{"formula": "clean AlN(0001) with a 2×2 Al-adatom reconstruction", "case": "reaction GeH4(g) → GeH3* + H* (dissociative adsorption; GeH3 goes to the Al rest atom and H to the Al adatom) at an adatom and the nearest rest atom (bare Al and bare Al), 1.00 nm² simulation cell", "xc": "r2SCAN+rVV10", "d(Ge–Al) at the TS (bond formed) [Å]": 3.36, "d(H–Al) at the TS (bond formed) [Å]": 2.21, "d(Ge–H) at the TS (bond cleaved) [Å]": 1.56, "lower bound on the size of the imaginary frequency along the reaction coordinate at the TS [cm-1]": 187}